HfZrBiP [P-3m1] | r²SCAN | per-atom electron population of the occupied Bi(6p) states: 3.6 | centre of gravity of the occupied Bi 6p states with respect to the Fermi energy: -2.79 eV | per-atom electron population of the occupied P(3p) states: 3.7 | centre of gravity of the occupied P 3p states with respect to the Fermi energy: -4.27 eV
Rh₅Sn [No. 12] | r²SCAN | per-atom electron population of the occupied Rh(4d) states: 8.2 | centre of gravity of the occupied Rh 4d states with respect to the Fermi energy: -2.79 eV | per-atom electron population of the occupied Sn(5s) states: 1.3 | centre of gravity of the occupied Sn 5s states with respect to the Fermi energy: -8.81 eV | per-atom electron population of the occupied Sn(5p) states: 2.6 | centre of gravity of the occupied Sn 5p states with respect to the Fermi energy: -4.42 eV
Ca₂InIrO₆ [No. 14] | r²SCAN | per-atom electron population of the occupied O(2p) states: 5.1 | occupied O 2p band center relative to the valence band maximum: -3.57 eV
Gd2In [P63/mmc] | r²SCAN | per-atom electron population of the occupied In(5p) states: 2.4 | centre of gravity of the occupied In 5p states with respect to the Fermi energy: -1.23 eV
BaCuO₆Se₂ [No. 31] | r2SCAN+U | per-atom electron population of the occupied Ba(5p) states: 6.0 | occupied Ba 5p band center relative to the valence band maximum: -10.64 eV | per-atom electron population of the occupied Cu(3d) states: 9.2 | occupied Cu 3d band center relative to the valence band maximum: -3.36 eV | per-atom electron population of the occupied Se(4p) states: 2.2 | occupied Se 4p band center relative to the valence band maximum: -4.93 eV
Al₂Cu₅Te₇ [No. 5] | r2SCAN+rVV10 | per-atom electron population of the occupied Cu(3d) states: 9.7 | centre of gravity of the occupied Cu 3d states with respect to the Fermi energy: -2.47 eV | per-atom electron population of the occupied Al(3p) states: 1.8 | per-atom electron population of the occupied Te(5s) states: 1.7 | centre of gravity of the occupied Te 5s states with respect to the Fermi energy: -11.42 eV | per-atom electron population of the occupied Te(5p) states: 4.5
CuSb₂Sm [No. 129] | r²SCAN | per-atom electron population of the occupied Sb(5p) states: 3.6 | centre of gravity of the occupied Sb 5p states with respect to the Fermi energy: -3.10 eV
IrNiO₆Te [No. 163] | r2SCAN+U | per-atom electron population of the occupied Te(5p) states: 1.3 | centre of gravity of the occupied Te 5p states with respect to the Fermi energy: -7.06 eV | per-atom electron population of the occupied O(2p) states: 5.0 | centre of gravity of the occupied O 2p states with respect to the Fermi energy: -4.42 eV
N₂OTi₆ [No. 162] | r²SCAN | per-atom electron population of the occupied Ti(3d) states: 2.7 | centre of gravity of the occupied Ti 3d states with respect to the Fermi energy: -1.76 eV | per-atom electron population of the occupied O(2p) states: 4.9 | centre of gravity of the occupied O 2p states with respect to the Fermi energy: -7.35 eV | per-atom electron population of the occupied N(2p) states: 4.2 | centre of gravity of the occupied N 2p states with respect to the Fermi energy: -5.20 eV
Ag8Zn4In [C2/m] | r²SCAN | per-atom electron population of the occupied In(5p) states: 3.1 | centre of gravity of the occupied In 5p states with respect to the Fermi energy: -3.31 eV
MoPt₂Ta [No. 139] | r²SCAN | per-atom electron population of the occupied Ta(5d) states: 3.9 | centre of gravity of the occupied Ta 5d states with respect to the Fermi energy: -3.09 eV | per-atom electron population of the occupied Mo(4d) states: 5.3 | centre of gravity of the occupied Mo 4d states with respect to the Fermi energy: -2.67 eV | per-atom electron population of the occupied Pt(5d) states: 8.8 | centre of gravity of the occupied Pt 5d states with respect to the Fermi energy: -4.44 eV
As₂Au₂La [No. 139] | r²SCAN | per-atom electron population of the occupied La(5d) states: 2.1 | centre of gravity of the occupied La 5d states with respect to the Fermi energy: -2.98 eV | per-atom electron population of the occupied La(4f) states: 0.2 | centre of gravity of the occupied La 4f states with respect to the Fermi energy: -1.63 eV | per-atom electron population of the occupied Au(5d) states: 9.6 | centre of gravity of the occupied Au 5d states with respect to the Fermi energy: -4.74 eV
Ce₃CrN₆ [No. 36] | r²SCAN | per-atom electron population of the occupied N(2p) states: 3.8 | occupied N 2p band center relative to the valence band maximum: -2.02 eV
Bi₂GaInO₆ [No. 14] | r²SCAN | per-atom electron population of the occupied O(2p) states: 5.0 | occupied O 2p band center relative to the valence band maximum: -2.67 eV
CuPd₉Zr₂ [No. 123] | r²SCAN | per-atom electron population of the occupied Zr(4d) states: 2.8 | centre of gravity of the occupied Zr 4d states with respect to the Fermi energy: -3.13 eV | per-atom electron population of the occupied Pd(4d) states: 9.3 | centre of gravity of the occupied Pd 4d states with respect to the Fermi energy: -2.88 eV | per-atom electron population of the occupied Cu(3d) states: 9.8 | centre of gravity of the occupied Cu 3d states with respect to the Fermi energy: -1.90 eV
Mg₂PaSe₆Tl₃ [No. 12] | r2SCAN+rVV10 | per-atom electron population of the occupied Se(4p) states: 4.7 | occupied Se 4p band center relative to the valence band maximum: -2.12 eV
Cl₄Cs₂I₂Ir [No. 139] | r2SCAN+rVV10 | per-atom electron population of the occupied Cl(3p) states: 5.5 | centre of gravity of the occupied Cl 3p states with respect to the Fermi energy: -2.62 eV
Br₆Cs₂GaTi [No. 71] | r2SCAN+U+rVV10 | per-atom electron population of the occupied Cs(5p) states: 6.0 | occupied Cs 5p band center relative to the valence band maximum: -7.68 eV | per-atom electron population of the occupied Ga(4s) states: 1.9 | occupied Ga 4s band center relative to the valence band maximum: -3.01 eV | per-atom electron population of the occupied Ga(4p) states: 1.1 | per-atom electron population of the occupied Ti(3d) states: 2.5
Sc5Ti5Sn6 [Amm2] | r²SCAN | per-atom electron population of the occupied Sn(5p) states: 3.3 | centre of gravity of the occupied Sn 5p states with respect to the Fermi energy: -2.66 eV
CaAgF4 [I41/a] | r²SCAN | per-atom electron population of the occupied Ag(4d) states: 9.3 | occupied Ag 4d band center relative to the valence band maximum: -2.26 eV | per-atom electron population of the occupied F(2p) states: 5.7 | occupied F 2p band center relative to the valence band maximum: -2.54 eV
Cs2RaBr4 [I-42d] | r2SCAN+rVV10 | per-atom electron population of the occupied Cs(5p) states: 6.0 | occupied Cs 5p band center relative to the valence band maximum: -6.40 eV | per-atom electron population of the occupied Br(4p) states: 5.8 | occupied Br 4p band center relative to the valence band maximum: -0.82 eV
Au₂Mg₄Pt [No. 166] | r²SCAN | per-atom electron population of the occupied Pt(5d) states: 9.5 | centre of gravity of the occupied Pt 5d states with respect to the Fermi energy: -3.14 eV | per-atom electron population of the occupied Au(5d) states: 9.8 | centre of gravity of the occupied Au 5d states with respect to the Fermi energy: -5.16 eV
B₂Mo₂Ru₅Si [No. 127] | r²SCAN | per-atom electron population of the occupied B(2p) states: 2.4 | centre of gravity of the occupied B 2p states with respect to the Fermi energy: -4.95 eV
Ag₂Mg₂Sc₅Zn [No. 127] | r²SCAN | per-atom electron population of the occupied Sc(3d) states: 2.0 | centre of gravity of the occupied Sc 3d states with respect to the Fermi energy: -1.29 eV | per-atom electron population of the occupied Ag(4d) states: 9.7 | centre of gravity of the occupied Ag 4d states with respect to the Fermi energy: -5.81 eV | per-atom electron population of the occupied Zn(3d) states: 9.9 | centre of gravity of the occupied Zn 3d states with respect to the Fermi energy: -7.28 eV